Simulation summary

transition-state theory on r²SCAN+rVV10 gives the reaction Si3H8(g) + H* → Si2H5* + SiH4(g) (exchange with a surface group; the molecule's Si atom gives one of its own H atoms to the leaving group, and takes the surface's) at a surface Si atom on H-covered Si(001)-2×1 (2.36 nm² cell) (remark: not checked against measurements) a log10 of the rate constant of crossing the barrier in s⁻¹ (from the adsorbed state, 800 °C) of 4.9 and a log10 of the rate constant of crossing the barrier in s⁻¹ (from the adsorbed state, 1000 °C) of 6.1.
transition-state theory on ωB97M-V//r²SCAN+rVV10 gives the reaction O-H* + SiH3(NSi2H6) → O-SiH2(NSi2H6)* + H2 (first ligand exchange) on a-SiO₂ with 4.1 OH/nm² (surface cell area 1.45 nm²) (remark: r2SCAN+rVV10 missed its lab check on barriers; one patch of a glass that a learned potential made) a log10 of the rate constant of crossing the barrier in s⁻¹ (from the adsorbed state, 300 °C) of -2.4 and a log10 of the rate constant of crossing the barrier in s⁻¹ (from the adsorbed state, 400 °C) of -0.4.
transition-state theory on RPBE//r²SCAN+rVV10 predicts that the etch step *RhF3 + *F → RhF4(g) (the Rh is an adatom, and takes F from the terrace) on Rh(111) + 9.1 F nm⁻² (terrace) (surface unit cell of 0.99 nm²) (remark: not checked against measurements; its electronic state is in doubt; r2SCAN+rVV10's magnetism here may be an artefact; the products lie above the transition state) has a log10 of the rate constant of crossing the barrier in s⁻¹ (25 °C) of 10.3, a log10 of the rate constant of crossing the barrier in s⁻¹ (250 °C) of 11.3 and a log10 of the rate constant of crossing the barrier in s⁻¹ (600 °C) of 11.8.
transition-state theory on r²SCAN+rVV10 gives the reaction SiHCl3(g) + H* → SiHCl2* + HCl(g) (exchange with a surface group; the two bonds swap partners) at a surface Ge atom next to Ge on H-covered Si(001)-2×1 (2.36 nm² cell) (remark: not checked against measurements) a log10 of the rate constant of crossing the barrier in s⁻¹ (from the adsorbed state, 800 °C) of 4.6.
transition-state theory on HSE06-D3(BJ)//r²SCAN+rVV10 predicts that the etch step (*N)3Si(NH2) + HF(g) + H2O(g) → (*N)2SiF(NH2) + *NH + H2O(g) (HF breaking the Si-N back bond, with H2O as the proton's relay) on a-Si₃N₄ (NH₂ areal density = 4.3 nm⁻², NH areal density = 4.3 nm⁻²) (at the silicon atom originally bound to nitrogen at 1.73, 1.73, 1.79 and 1.79 Å, with the 1.79 Å bond being cleaved, 1.16 nm² slab model) (remark: r2SCAN+rVV10 missed its lab check on barriers; a higher saddle may lie on the way; a lower path may exist; its edge-sharing tetrahedra may be unusually reactive; one patch of a glass that a learned potential made; one site of one small amorphous model; the surface is metastable, as it has a lower form) has a log10 of the rate constant of crossing the barrier in s⁻¹ (from the adsorbed state, 25 °C) of -10.5, a log10 of the rate constant of crossing the barrier in s⁻¹ (from the adsorbed state, 250 °C) of -0.3 and a log10 of the rate constant of crossing the barrier in s⁻¹ (from the adsorbed state, 600 °C) of 5.2.
transition-state theory on RPBE//r²SCAN+rVV10 gives the etch step *Cu + *F → CuF(g) (the Cu is an adatom, and takes F from the terrace) on Cu(111) + 1.1 F nm⁻² (terrace) (surface unit cell of 0.88 nm²) (remark: not checked against measurements; the products lie above the transition state) a log10 of the rate constant of crossing the barrier in s⁻¹ (25 °C) of 11.1, a log10 of the rate constant of crossing the barrier in s⁻¹ (250 °C) of 11.9 and a log10 of the rate constant of crossing the barrier in s⁻¹ (600 °C) of 12.3.
transition-state theory on r²SCAN+rVV10 gives the ligand transfer F* + AlCl(CH3)2 → CH3* + AlFCl(CH3), which hands CH3 to a top Al atom (originally bonded to 5 F) on α-AlF₃(01-12) at its fivefold-coordinated site (surface unit cell of 1.92 nm²) (remark: this method missed its lab check on barriers; a higher saddle may lie on the way; the products lie above the transition state; the saddle may be that of another motion) a log10 of the rate constant of crossing the barrier in s⁻¹ (from the adsorbed state, 150 °C) of 3.4, a log10 of the rate constant of crossing the barrier in s⁻¹ (from the adsorbed state, 250 °C) of 4.9 and a log10 of the rate constant of crossing the barrier in s⁻¹ (from the adsorbed state, 350 °C) of 5.9.
transition-state theory on ωB97M-V//r²SCAN+rVV10 gives the reaction O-H* + (O)2Hf(NMe2)2* → (O)3Hf(NMe2)* + HNMe2 (later ligand exchange; following O-H* + Hf(NMe2)4 → O-Hf(NMe2)3* + HNMe2 and then O-H* + O-Hf(NMe2)3* → (O)2Hf(NMe2)2* + HNMe2; the grafted Hf is bonded to four O of the surface) on hydroxylated m-HfO₂(-111), OH_t = 2.3 nm⁻² and OH_br = 2.3 nm⁻² (t = terminal, br = bridging) (surface cell area 1.31 nm²) (remark: r2SCAN+rVV10 missed its lab check on barriers; may be largely strain; the products lie above the transition state) a log10 of the rate constant of crossing the barrier in s⁻¹ (from the start of the path, 100 °C) of 1.4, a log10 of the rate constant of crossing the barrier in s⁻¹ (from the start of the path, 200 °C) of 3.7, a log10 of the rate constant of crossing the barrier in s⁻¹ (from the start of the path, 300 °C) of 5.2 and a log10 of the rate constant of crossing the barrier in s⁻¹ (from the start of the path, 400 °C) of 6.3.